First-principles data

* dangling bond on an O atom bonded to one Si, near the interface between SiO₂ and Si(001), model 3, 5.3 Å into the amorphous SiO2 from interface 1, total charge 0, reaction: O-H + H′2 → O-H′ + HH′: HISS + transition-state theory with a kT/h prefactor (remark: one path at one site in one model; the products have a lower arrangement; the same calculation in HSE06 missed its lab check) log10 of the ZPE-corrected reverse rate constant in s⁻¹ at 125 °C -25.9, log10 of the ZPE-corrected reverse rate constant in s⁻¹ at 400 °C -9.8
* silicon dangling bond backed by two Si and one Ge near the interface of SiO₂ on Si₀.₅Ge₀.₅(001) biaxially strained to Si, 0.8 Å into the Si0.5Ge0.5 from interface 2, total charge 0, reaction: Si-H + HF → Si-F + H2: r2SCAN + transition-state theory with a kT/h prefactor (remark: one path at one site in one model; not checked against measurements) log10 of the ZPE-corrected reverse rate constant in s⁻¹ at 125 °C -8.8, log10 of the ZPE-corrected reverse rate constant in s⁻¹ at 400 °C 0.3
* normal C-C bond near the interface between SiO₂ and the polar faces of 4H-SiC (model 4), 1.1 Å into the 4H-SiC from interface 1, the Si face, (0001), of 4H-SiC against SiO2, total charge +1, reaction: among the atoms of C-H-C, a step that breaks C-H and forms C-C and O-H: HSE06 + transition-state theory with a kT/h prefactor (remark: one path at one site in one model; a more direct path may be much lower; the products have a lower arrangement; not checked against measurements) log10 of the ZPE-corrected reverse rate constant in s⁻¹ at 125 °C 0.6, log10 of the ZPE-corrected reverse rate constant in s⁻¹ at 400 °C 5.8
* near-interface V_O, amorphous Al₂O₃ on 1L MoS₂, 6.2 Å into the amorphous Al2O3 from interface 1, total charge 0, reaction: the O vacancy + H2 → 2 H on its cations: HSE06+D3(BJ) + transition-state theory with a kT/h prefactor (remark: one path at one site in one model; may include a change elsewhere in the stack; more than one step, with one saddle converged; not checked against measurements) log10 of the ZPE-corrected reverse rate constant in s⁻¹ at 125 °C -23.8, log10 of the ZPE-corrected reverse rate constant in s⁻¹ at 400 °C -8.5
* near-interface N dangling bond back-bonded to two Si for Si₃N₄ on polar GaN faces, 3.3 Å into the amorphous Si3N4 from interface 1, the Ga face, (0001), of GaN against Si3N4, total charge 0, reaction: N• + H2 → N-H + H: r2SCAN + transition-state theory with a kT/h prefactor (remark: one path at one site in one model; not checked against measurements) log10 of the ZPE-corrected reverse rate constant in s⁻¹ at 125 °C 5.3, log10 of the ZPE-corrected reverse rate constant in s⁻¹ at 400 °C 8.6